DFT results

## GaAl7N8 in Cm, Be on Al's site
the study of a defect (r2SCAN, along one configuration coordinate) results
HR factor of the defect: 17.0
room-temperature linewidth of the acceptor emission band: 0.678 eV

## orthorhombic Tb$_2$CuGe$_3$ in Fmmm, (100) facet, slab: large
RPBE results
H adsorption energy (RPBE): -0.96 eV